First-principles data

Task: estimate the DFT-PBEsol result for Mg_Al in wurtzite AlN (P6₃mc) (charge state -1).
Answer: separation between the magnesium atom and each of its 3 nearest nitrogen atoms 2.01 angstrom, Mg–N stretching force constant for the 3 nearest N neighbors 6.7 eV/Å², Mg–N distance (4th nearest N atom) 2.05 angstrom and k_stretch(Mg–N) for the 4th nearest N 5.3 eV/Å²

Task: estimate the hybrid DFT (HSE06) result for Mg_Ga in wurtzite GaN (charge state -1).
Answer: separation between the magnesium atom and each of its 3 nearest nitrogen atoms 2.02 angstrom, Mg–N stretching force constant for the 3 nearest N neighbors 6.6 eV/Å², Mg–N distance (4th nearest N atom) 2.05 angstrom and k_stretch(Mg–N) for the 4th nearest N 5.8 eV/Å²

Q: What does DFT (r2SCAN) give for Mg on Si's site in β-Si3N4 (P63/m) (charge -2)?
A: The separation between the magnesium atom and each of its 4 nearest nitrogen atoms is 1.94 angstrom and the Mg–N stretching force constant for the 4 nearest N neighbors is 10.2 eV/Å².